Simulation summary

According to the study of doping limits (r2SCAN, against HSE06's band edges), BaGa2Se4 (space group Cccm) has a p-type doping limit above the valence-band top of 0.11 eV and a n-type doping limit below the conduction-band bottom of -0.06 eV.
At the the study of doping limits (r2SCAN+rVV10, against HSE06's band edges) level, triclinic Al3TeSeS (space group No. 1) shows a p-type doping limit above the valence-band top of -0.32 eV.